Q: What does HSE06 give for Pb substituting for Tl in RbTlI2 in R-3m (1 in 7)?
A: The lattice constant a is 5.230 Å, the lattice constant c is 24.34 Å, the mean distance from the doped site to its 6 nearest neighbours is 3.547 Å and the change in volume per atom is -0.463 %.

Q: What does r2SCAN give for Ni substituting for Ru in Ru2CoAl3 in P-3m1 (1 in 12)?
A: The lattice constant a is 4.142 Å, the lattice constant c is 5.083 Å, the mean distance from the doped site to its 8 nearest neighbours is 2.548 Å and the change in volume per atom is -0.669 %.

Task: estimate the r2SCAN result for Cl$_\text{Se}$ in K$_2$PdSe$_2$ in C2/m (1 of 14 replaced).
Answer: lattice constant a 8.327 Å, lattice constant b 9.651 Å, lattice constant c 3.779 Å, mean distance from the doped site to its 2 nearest neighbours 2.616 Å and change in volume per atom -0.232 %

Q: What does r2SCAN give for Cu$_3$Al$_4$ in R$\bar{3}$m?
A: The lattice constant a is 2.784 Å, the lattice constant c is 42.98 Å, the density is 5.157 g/cm³, the mean distance to the nearest neighbour is 2.565 Å and the shortest distance between two atoms is 2.552 Å.

Task: estimate the HSE06 result for rhombohedral KNbO$_3$ in R3m.
Answer: lattice constant a 5.671 Å, lattice constant c 6.983 Å, density 4.611 g/cm³, mean distance to the nearest neighbour 2.049 Å and mean distance from K to its 12 nearest neighbours 2.843 Å
In the lab, KNbO3 (perovskite type) shows a density of 4.62 g/cm³ (X-ray cell volume).

Task: estimate the r2SCAN result for Sn$_\text{Pb}$ in rock-salt PbTe (1 of 16 replaced).
Answer: lattice constant a 6.528 Å, mean distance from the doped site to its 6 nearest neighbours 3.226 Å and change in volume per atom -0.423 %

Task: estimate the r2SCAN result for Hg$_\text{Al}$ (site 2 of 3) in ScIn$_2$Al$_3$N$_6$ in Cm (1 of 9 replaced).
Answer: lattice constant a 12.30 Å, lattice constant b 3.341 Å, lattice constant c 7.868 Å, mean distance from the doped site to its 4 nearest neighbours 2.250 Å and change in volume per atom 2.984 %

Task: estimate the PBEsol result for Mg$_\text{Zn}$ in CrRu$_2$Zn in P4/mmm (25% Mg substitution).
Answer: lattice constant a 2.885 Å, lattice constant c 6.225 Å, mean distance from the doped site to its 14 nearest neighbours 2.777 Å and change in volume per atom 1.247 %